Simulation summary

We ran LAK on the (110) surface of zincblende CTi (8.3 Å film) (remark: doubtful: it includes the strain energy of another functional's geometry) and found that its surface formation energy is 2.1 J/m^2. Measurements on CTi (Fm-3m) find a mean surface energy of 1.19 J/m² (polycrystal).
We ran LDA on a sheet of Sb2Se2Te (space group R3m) (3 layers) (remark: doubtful) and found that its E_vac − E_CBM is 5.3 eV.
We ran LDA on the neutral V_Si defect (site 2 of 9) in CSi3 (space group Pm) (24-atom cell, C-rich) (remark: doubtful: it includes the strain energy of another functional's geometry) and found that its defect formation enthalpy ΔH_f is 1.0 eV.
We ran PBEsol on the (010) surface of marcasite-type As2Ni (11.5 Å film) and found that its surface formation energy is 1.2 J/m^2.
When the neutral Ge_Si defect (site 2 of 3) in C2Ge3Si5 (space group C2) (30-atom cell) is calculated with PBE, the computed largest eigenvalue gap in the neighborhood of the Fermi level is 0.586 eV and the computed HOMO-LUMO gap is 0.586 eV.
When the Ga_Ge defect in a sheet of GeTe (5.56% Ga) is calculated with PBEsol, the separation of the outermost nuclei along the surface normal is 3.186 angstrom, the average bond length at the dopant site (5 nearest neighbors) is 2.942 angstrom and the areal strain based on area per atom is -0.321 %.
When the (001) surface of AuIn2Sb2 (space group P2/c) (5.7 Å film) is calculated with PBEsol, the surface formation energy is 0.4 J/m^2.
We ran LDA on Mg2S3SeZn2 (space group Pmm2) (remark: doubtful: it includes the strain energy of another functional's geometry) and found that its ΔH_f is -1.1 eV per atom.
We ran HSE06@PBE on the (010) surface of SSn2Te (space group Cm) (6.4 Å film) (remark: doubtful: the step to a band edge, which was taken from another method's bands, may not hold here) and found that its computed minimum vertical band gap is 0.606 eV.
When the neutral V_Ge defect in Ge3Ti5 (space group P63/mcm) (32-atom cell, Ge-rich) is calculated with MACE-MPA-0 (machine-learned potential), the defect formation enthalpy ΔH_f is 3.7 eV.
We ran PBEsol on Ge2Pt (space group Pnnm) and found that its density of electronic states g(E) within roughly 0.4 eV on either side of the Fermi level is 0.361 states/eV per atom.
When a freestanding sheet of PdS6Ta2 (space group C2/m) (2 layers) is calculated with PBE, the WF is 5.6 eV.